Computed values

| Formula | Symmetry | Method | Result |
|---|---|---|---|
| AuKBr$_4$ | P2$_1$/c, no. 14 | r2SCAN+rVV10 | main component V$_{zz}$ of the EFG tensor at K -0.66 ×10²¹ V/m²; η of the EFG at K 0.49; magnitude of C$_Q$(K) 0.964 MHz; highest-frequency K NQR line 0.501 MHz |
| gold indium telluride (AuIn2Te) | Pmn21 | r2SCAN+rVV10 | main component V$_{zz}$ of the EFG tensor at Au -20.1 ×10²¹ V/m²; η of the EFG at Au 0.04; magnitude of C$_Q$(Au) 265 MHz; highest-frequency Au NQR line 133 MHz |
| AuPt$_2$RhMg$_4$ | R$\bar{3}$m, no. 166 | r2SCAN | main component V$_{zz}$ of the EFG tensor at Pt 0.66 ×10²¹ V/m²; η of the EFG at Pt 0.00; main component V$_{zz}$ of the EFG tensor at Au 2.28 ×10²¹ V/m²; η of the EFG at Au 0.00 |
| YSr | P4/nmm, no. 129 | r2SCAN | main component V$_{zz}$ of the EFG tensor at Sr -3.05 ×10²¹ V/m²; magnitude of C$_Q$(Sr) 22.5 MHz; highest-frequency Sr NQR line 3.75 MHz; main component V$_{zz}$ of the EFG tensor at Y 5.11 ×10²¹ V/m² |
| Au$_2$Pt$_5$Zr | Fmmm, no. 69 | r2SCAN | main component V$_{zz}$ of the EFG tensor at Au 6.19 ×10²¹ V/m²; η of the EFG at Au 0.24 |
| CuIr$_2$Ti$_3$ | Cmmm, no. 65 | r2SCAN | main component V$_{zz}$ of the EFG tensor at Ir -1.36 ×10²¹ V/m²; η of the EFG at Ir 0.61; magnitude of C$_Q$(Ir) 26.8 MHz; highest-frequency Ir NQR line 14.2 MHz |
| Y5Ir2Bi intermetallic | I4/mcm | r2SCAN | main component V$_{zz}$ of the EFG tensor at Ir 11.5 ×10²¹ V/m²; η of the EFG at Ir 0.54; magnitude of C$_Q$(Ir) 227 MHz; highest-frequency Ir NQR line 119 MHz; main component V$_{zz}$ of the EFG tensor at Bi 0.97 ×10²¹ V/m²; η of the EFG at Bi 0.00 |
| Nb$_2$AuSe$_6$ | C2/m, no. 12 | r2SCAN+rVV10 | main component V$_{zz}$ of the EFG tensor at Au 14.5 ×10²¹ V/m²; η of the EFG at Au 0.22; magnitude of C$_Q$(Au) 191 MHz; highest-frequency Au NQR line 96.4 MHz |
| Ba3IrO6 | C2/m | r2SCAN | main component V$_{zz}$ of the EFG tensor at Ir -1.76 ×10²¹ V/m²; η of the EFG at Ir 0.67; magnitude of C$_Q$(Ir) 34.7 MHz; highest-frequency Ir NQR line 18.6 MHz |
| BiNi$_2$La$_5$ | I4/mcm, no. 140 | r2SCAN | main component V$_{zz}$ of the EFG tensor at Ni 1.10 ×10²¹ V/m²; η of the EFG at Ni 0.88; magnitude of C$_Q$(Ni) 4.32 MHz; highest-frequency Ni NQR line 2.42 MHz; main component V$_{zz}$ of the EFG tensor at Bi -2.64 ×10²¹ V/m²; η of the EFG at Bi 0.00 |
| Ni2AuSn2Sb2 | R-3m | r2SCAN | main component V$_{zz}$ of the EFG tensor at Au -16.4 ×10²¹ V/m²; η of the EFG at Au 0.00 |
| PtNi$_6$Sb | P$\bar{6}$m2, no. 187 | r2SCAN | main component V$_{zz}$ of the EFG tensor at Pt -1.20 ×10²¹ V/m²; η of the EFG at Pt 0.00 |